Computed values

At the r2SCAN molecular dynamics level, the recoil ejection of Mo from the surface of single-layer MoS2 in which S has been replaced by Cl at a density of 2.9 per square nanometre (outward kick perpendicular to the surface on the Mo atom (4 Mo-S plus 2 Mo-Cl surface bonds, 1.90 Å below the top atom), 1.40 nm² supercell at 0 K) (remark: not checked against measurements) shows an estimated outward translational kinetic energy of emitted MoCl2S far from the surface, given a recoil of 12.14 eV of 0.92 eV and an estimated outward translational kinetic energy of emitted MoCl2S far from the surface, given a recoil of 12.81 eV of 0.51 eV.